Calculated properties

According to HSE06 hybrid DFT, the Hf_La–H_i center in hexagonal lanthanum oxide [P-3m1] (charge -1, spin 1/2, about Cs symmetry, nucleus: La with 7 O at 2.32 to 2.79 Å, 3.86 Å from the atom with the most spin, mean of 2 alike) (remark: hardly checked against measurements for such a metal; a lower, rearranged state exists; the cell is far too small for this state; the orbital term is left out, and may be large; the isotropic part lacks core polarization) has a lanthanum-139 principal hyperfine constant closest to zero of 20.4 MHz, an intermediate-magnitude principal value of the ¹³⁹La hyperfine tensor of 21.5 MHz and a largest-magnitude principal value of the ¹³⁹La hyperfine tensor of 21.7 MHz.